Calculated properties

With LAK + Landauer transport, we obtain for the Ta-doped Σ3 (112)[1-10] symmetric tilt grain boundary of fcc Ir (replacing Ir, 2.76 solute atoms per nm²) (remark: the same calculation in r2SCAN missed its lab check on pure metals' clean boundaries; the solute hardly binds there; the solute's site lies off the boundary plane; may not be converged) an impurity-induced excess boundary resistance (resistance × area) of 0.133 fΩ m², a RA of 0.737 fΩ m², a mean electron reflectance of 59.2 % and a conductance per area from the Landauer formula of 0.8031 ×10¹⁵ S/m².

With LAK + Landauer transport, we obtain for Ag substituting for Al at the (211) twin boundary in θ-CuAl2 (1.36 solute atoms per nm²) (remark: the same calculation in r2SCAN missed its lab check on pure metals' clean boundaries; may include another fault beside the boundary; may not be converged) an impurity-induced excess boundary resistance (resistance × area) of 0.117 fΩ m², a RA of 1.07 fΩ m², a mean electron reflectance of 49.8 % and a conductance per area from the Landauer formula of 0.4678 ×10¹⁵ S/m².

Calculations on P at the Σ9 (114)[1-10] symmetric tilt grain boundary in fcc Cu (replacing Cu, 0.92 solute atoms per nm²) with PBEsol + Landauer transport (remark: the same calculation in r2SCAN missed its lab check on pure metals' clean boundaries; a lower structure may exist; may not be converged) yield an impurity-induced excess boundary resistance (resistance × area) of 0.076 fΩ m², a RA of 0.193 fΩ m², a mean electron reflectance of 18.0 % and a conductance per area from the Landauer formula of 0.9309 ×10¹⁵ S/m².

With PBEsol + Landauer transport, we obtain for substitutional Zn (Ni site) at the (011) twin boundary of NiSi in the MnP structure (areal solute density 1.51 atoms/nm²) (remark: the same calculation in r2SCAN missed its lab check on pure metals' clean boundaries; may not be converged) an impurity-induced excess boundary resistance (resistance × area) of -0.070 fΩ m², a RA of 1.71 fΩ m², a mean electron reflectance of 49.3 % and a conductance per area from the Landauer formula of 0.2890 ×10¹⁵ S/m².

With PBEsol + Landauer transport, we obtain for Co substituting for Al at the Σ5 (210)[001] symmetric tilt grain boundary in CsCl-type RuAl (2.51 solute atoms per nm²) (remark: the same calculation in r2SCAN missed its lab check on pure metals' clean boundaries; the functionals differ widely on the added resistance; what a magnetic solute adds depends strongly on the functional; the functionals differ on the solute's moment; may not be converged) an impurity-induced excess boundary resistance (resistance × area) of 0.070 fΩ m², a RA of 1.77 fΩ m², a mean electron reflectance of 70.3 % and a conductance per area from the Landauer formula of 0.3982 ×10¹⁵ S/m².

Calculations on Co substituting for Ni at the Σ3 (111)[1-10] symmetric tilt grain boundary in CsCl-type NiAl (areal solute density 1.76 atoms/nm²) with r²SCAN + Landauer transport (remark: this method missed its lab check on pure metals' clean boundaries; what a magnetic solute adds depends strongly on the functional; the functionals differ on the solute's moment; may not be converged) yield an impurity-induced excess boundary resistance (resistance × area) of 0.070 fΩ m², a RA of 0.769 fΩ m², a mean electron reflectance of 45.4 % and a conductance per area from the Landauer formula of 0.5900 ×10¹⁵ S/m².

Calculations on Co substituting for Ti at the (131) twin boundary in C54 TiSi2 (2.74 solute atoms per nm², with a the shortest axis and c the longest) with PBEsol + Landauer transport (remark: the same calculation in r2SCAN missed its lab check on pure metals' clean boundaries; may not be converged) yield an impurity-induced excess boundary resistance (resistance × area) of 0.21 fΩ m², a RA of 2.13 fΩ m², a mean electron reflectance of 57.0 % and a conductance per area from the Landauer formula of 0.2673 ×10¹⁵ S/m².

With PBEsol + Landauer transport, we obtain for interstitial O in a bcc W Σ27 (1 -4 1)/(-11 -4 5) asymmetric GB with 35.4° misorientation (number 63 of 88 candidate sites, most stable first, ranked by a machine-learned force field, solute areal density 0.78 nm⁻²) (remark: the same calculation in r2SCAN missed its lab check on pure metals' clean boundaries) an impurity-induced excess boundary resistance (resistance × area) of 0.17 fΩ m², a RA of 1.53 fΩ m², a 1 − T̄ for electrons incident from the (1 -4 1) grain (T̄ = mean transmission probability) of 59.4 %, a 1 − T̄ for electrons incident from the (-11 -4 5) grain (T̄ = mean transmission probability) of 58.6 % and a conductance per area from the Landauer formula of 0.3846 ×10¹⁵ S/m².